We ran r²SCAN on HSE06 geometries on Hᵢ-N(O) in wurtzite zinc oxide (#186) (charge +1, spin 1/2, about Cs symmetry, nucleus: Zn with 3 O at 1.90 to 1.93 Å and 1 H at 2.09 Å, 2.76 Å from the atom with the most spin) (remark: the isotropic part lacks core polarization) and found that its isotropic hyperfine coupling constant of ⁶⁷Zn is -8.26 MHz and its b(⁶⁷Zn) (hyperfine convention A∥ = a + 2b) is 0.90 MHz.

We ran DD-PBE0 on HSE06 geometries on V(Zn)-N(O) in monoclinic IGZO (#10) (Ga and Zn ordered in rows, charge -2, spin 1/2, on the O site with 2 Ga and 2 Zn at a mean 2.03 Å, about Cs symmetry, nucleus: Zn with 1 N at 1.95 Å and 4 O at 2.00 to 2.15 Å, 1.95 Å from the atom with the most spin) (remark: the isotropic part lacks core polarization) and found that its isotropic hyperfine coupling constant of ⁶⁷Zn is -29.5 MHz and its b(⁶⁷Zn) (hyperfine convention A∥ = a + 2b) is -1.27 MHz.